| crystal | system | method | remark | result |
|---|---|---|---|---|
| β-Si3N4(0001) with 6.0 Si-H and 6.0 NH per nm² | surface N atom (bonded to H and 2 Si; 0.2 Å below the surface's top heavy atom; one of 9 alike) | PBEsol ΔSCF on r2SCAN+rVV10 geometries | its lab check passed, but had no case like this | N 1s binding energy (referenced to the vacuum level, calibrated to one measured line) 402.24 eV; N 1s core-level shift with respect to the substrate line 0.62 eV |
| α-cristobalite SiO2(101) surface with 4.9 single silanol groups per nm² | N atom (in C8H20MoN3; bonded to 2 H and Mo; accepting an H bond from O) of the adsorbed product of the step O-Mo(NtBu)2(NMe2)* + NH3 → O-Mo(NtBu)2(NH2)* + HNMe2 (earlier: Mo(NtBu)2(NMe2)2 binds at O-H and loses NMe2 as HNMe2), adsorbed at an areal density of 0.61/nm² | PBEsol ΔSCF on r2SCAN+rVV10 geometries | its lab check passed, but had no case like this; the product may have lower forms | binding energy Eb of the nitrogen 1s level with respect to the vacuum level of the surface without adsorbates (calibrated to one measured line) 404.14 eV |
| adsorbate-free In2O3(111) in the bixbyite structure | N atom (in C2H6N; bonded to 2 C, and to 2 In of the surface) of the adsorbed product of the step SiMe3(NMe2) → SiMe3* + NMe2*, adsorbed at an areal density of 0.56/nm² | HSE06 ΔSCF on r2SCAN+rVV10 geometries | its lab check passed, but had no case like this; the product may have lower forms | binding energy Eb of the nitrogen 1s level with respect to the vacuum level of the surface without adsorbates (calibrated to one measured line) 402.94 eV |
| clean AlN(10-10) surface | surface N atom (bonded to 3 Al, and to Al of the adsorbate; 0.2 Å above the adsorbate-free surface's top heavy atom; one of 2 alike) beside reacted AlMe2Cl (split into CH3AlCl (on Al and N) and CH3 (on Al)), adsorbed at an areal density of 1.08/nm² | PBEsol ΔSCF on r2SCAN+rVV10 geometries | its lab check passed, but had no case like this; other products may be lower | binding energy Eb of the nitrogen 1s level with respect to the vacuum level of the surface without adsorbates (calibrated to one measured line) 401.51 eV; N 1s core-level shift with respect to the substrate line 0.15 eV |
| TiN(111) with a mixed O/OH termination (O:OH = 2:1) filling all sites of the next N layer | N atom (in C6H18HfN3; bonded to 2 C and Hf; one of 3 alike) of the adsorbed product of the step O-H* + Hf(NMe2)4 → O-Hf(NMe2)3* + HNMe2, adsorbed at an areal density of 1.08/nm² | RPBE ΔSCF on r2SCAN+rVV10 geometries | its lab check passed, but had no case like this; an idealized termination; the product may have lower forms; the hole is probably overscreened in this small cell | EB(N 1s) (EF = 0, calibrated to one experimental line) 398.76 eV; N 1s core-level shift with respect to the substrate line 1.54 eV |
| Ir(111)-(2×2)-O (θ = 1/4, fcc sites) | N atom (bonded to H and 2 C, and to Ir of the surface) of intact adsorbed pyrrole, adsorbed at an areal density of 0.98/nm² | RPBE ΔSCF on r2SCAN+rVV10 geometries | its lab check passed, but had no case like this; a bond of the surface opens | EB(N 1s) (EF = 0, calibrated to one experimental line) 399.54 eV |
| bare amorphous InGaZnO4 | N atom (bonded to 2 C and Si, and to Zn of the surface; one of 2 alike) of intact adsorbed SiMe2(NMe2)2, coverage 0.86 per nm² | r2SCAN ΔSCF on r2SCAN+rVV10 geometries | its lab check passed, but had no case like this; one small patch, and a learned potential made the glass | binding energy Eb of the nitrogen 1s level with respect to the vacuum level of the surface without adsorbates (calibrated to one measured line) 405.81 eV |
| Ru(0001), with a quarter layer of O in hcp hollows (2×2) | N atom (bonded to N and O) of intact adsorbed N2O, coverage 0.99 per nm² | RPBE ΔSCF on r2SCAN+rVV10 geometries | at best metastable, as a reacted form is lower | EB(N 1s) (EF = 0, calibrated to one experimental line) 402.57 eV |